DFT results

a free-standing (001) film of 6 cation layers cut from polar orthorhombic (Pca21) HfO2, polar axis c, 1×2 cell, with 2 × (OH⁻ added on the positive face and H⁺ added on the negative face), doped with 1 Al for Hf and 1 F for O per 52 Å² cell, dopants in the outermost cation layer at the polarization's negative face
functional: LDA on r2SCAN+rVV10 geometries
remark: the same calculation in r2SCAN+rVV10 missed its lab check; includes a rearrangement of a face with the dopants in the middle
E(Al in the given layer) − E(Al at the film center): -1.198 eV per Al

m-ZrO2 (-111) slab in vacuum (P21/c, 6 cation layers), bare, doped with 1 Al for Zr and 1 F for O per 44 Å² cell, dopants in the outermost cation layer
functional: PBEsol on r2SCAN+rVV10 geometries
remark: the same calculation in r2SCAN+rVV10 missed its lab check
E(Al in the given layer) − E(Al at the film center): -0.956 eV per Al

free-standing (110)-cut membrane of rutile-structured TiO2 (P42/mnm) comprising 6 cationic layers, 2×1 cell, bare, doped with 2 Al for Ti and 1 O vacancy per 38 Å² cell, dopants in the outermost cation layer
functional: PBEsol on r2SCAN+rVV10 geometries
remark: the same calculation in r2SCAN+rVV10 missed its lab check
E(Al in the given layer) − E(Al at the film center): -0.035 eV per Al